Computed values

| Formula | Case | Method | Remark | Desorption energy [eV] |
|---|---|---|---|---|
| otherwise clean GaAs(001)-β2(2×4) | reaction Cl* → Cl(g) (desorption of a radical) at a surface Ga atom at the trench's edge, a neighbouring As bears nothing, 2.55 nm² cell | rev-vdW-DF2//r²SCAN+rVV10 | not checked against measurements; a carrier lies partly on the slab's underside | 2.84 |